Computed values

LaIr3B2 (space group P6/mmm) by DFT (r2SCAN) → D_calc 14.69 g/cm³, decomposition energy (negative if stable) 41 meV/atom, cohesive energy 6.99 eV/atom, N(E_F) 0.31 per eV per atom
VMo₁₂Si₂₃ (space group P1) by DFT (r2SCAN) → D_calc 6.36 g/cm³, decomposition energy (negative if stable) 68 meV/atom, cohesive energy 5.40 eV/atom, N(E_F) 0.11 per eV per atom
Zr3ZnN (space group Cmcm) by DFT (PBEsol) → D_calc 7.05 g/cm³, decomposition energy (negative if stable) -48 meV/atom, N(E_F) 0.62 per eV per atom
Hf₂AlSi (space group Amm2) by DFT (r2SCAN) → D_calc 9.54 g/cm³, decomposition energy (negative if stable) 51 meV/atom, cohesive energy 5.96 eV/atom, N(E_F) 0.46 per eV per atom
ordered HfAs₀.₅P₀.₅ (space group P6₃/mmc) by DFT (r2SCAN) → D_calc 10.13 g/cm³, decomposition energy (negative if stable) 119 meV/atom, cohesive energy 5.98 eV/atom, N(E_F) 0.41 per eV per atom
RuGe₅₃ (space group F4̄3m) by DFT (r2SCAN) → D_calc 5.34 g/cm³, decomposition energy (negative if stable) 39 meV/atom, cohesive energy 3.90 eV/atom
hcp Hf (space group P63/mmc) by r2SCAN+rVV10 → D_calc 13.42 g/cm³, cohesive energy 6.69 eV/atom, N(E_F) 0.615 per eV per atom [observed: density 13.29 g/cm³, cohesive energy 619.4 kJ/mol, or 6.42 eV per atom]
WRu₇ (space group Fm3̄m) by DFT (r2SCAN) → D_calc 13.37 g/cm³, decomposition energy (negative if stable) 112 meV/atom, cohesive energy 6.43 eV/atom, N(E_F) 1.07 per eV per atom
Cd₂Ge₂Sb₃P (space group C2) by r2SCAN+rVV10 → D_calc 5.56 g/cm³, decomposition energy (negative if stable) 62 meV/atom, cohesive energy 2.85 eV/atom
YVO3 (space group Pnma) by r2SCAN+U → D_calc 5.53 g/cm³, decomposition energy (negative if stable) -48 meV/atom
pyrochlore Mn₂Sc₂O₇ by DFT (r2SCAN) → D_calc 4.71 g/cm³, decomposition energy (negative if stable) -25 meV/atom, cohesive energy 5.99 eV/atom
alpha-CaAlF₅ by DFT (r2SCAN) → D_calc 2.95 g/cm³, decomposition energy (negative if stable) 5 meV/atom, cohesive energy 5.45 eV/atom